Computed values

PtMo₃Te₅Se₃ [Pm, no. 6]
functional: PBE
remark: doubtful: it includes the strain energy of another functional's geometry
mixing enthalpy with respect to Pmm2 PtMo₃Te₈ and Pmm2 PtMo₃Se₈: 1.409 meV atom⁻¹